Simulation summary

- cubic double perovskite Sr₂YIrO₆: r2SCAN mean Bader basin volume (Sr) 17.5 Å³, mean Bader basin volume (Y) 11.4 Å³, mean Bader basin volume (Ir) 10.7 Å³, mean Bader basin volume (O) 13.7 Å³
- Fr2Mg2Te3 (space group C2/m): r2SCAN+rVV10 mean Bader basin volume (Fr) 46.2 Å³, mean Bader basin volume (Mg) 7.5 Å³, mean Bader basin volume (Te) 58.9 Å³
- rubidium manganese tribromide (space group P6₃/mmc): r2SCAN+U+rVV10 mean Bader basin volume (Rb) 30.0 Å³, mean Bader basin volume (Mn) 11.8 Å³, mean Bader basin volume (Br) 37.0 Å³
- GdBiCu2O2S2 (space group P4mm): r2SCAN mean Bader basin volume (Gd) 15.0 Å³, mean Bader basin volume (Bi) 18.4 Å³, mean Bader basin volume (Cu) 12.2 Å³, mean Bader basin volume (O) 12.1 Å³, mean Bader basin volume (S) 21.9 Å³
- PbMgSi₂O₆ (space group C2/c): r2SCAN mean Bader basin volume (Pb) 19.6 Å³, mean Bader basin volume (Mg) 4.7 Å³, mean Bader basin volume (Si) 2.8 Å³, mean Bader basin volume (O) 14.7 Å³
- scandium osmium chloride (Sc₄OsCl₄) (space group C2/c): r2SCAN mean Bader basin volume (Sc) 11.8 Å³, mean Bader basin volume (Os) 34.6 Å³, mean Bader basin volume (Cl) 27.7 Å³
- intermetallic Ba₂MgPd₄Ga₃ (space group P4̄m2): r2SCAN mean Bader basin volume (Ba) 25.5 Å³, mean Bader basin volume (Mg) 7.5 Å³, mean Bader basin volume (Pd) 25.8 Å³, mean Bader basin volume (Ga) 18.4 Å³
- titanium zinc nitride (Ti₂ZnN) (space group Cmcm): r2SCAN mean Bader basin volume (Ti) 10.4 Å³, mean Bader basin volume (Zn) 18.3 Å³, mean Bader basin volume (N) 11.2 Å³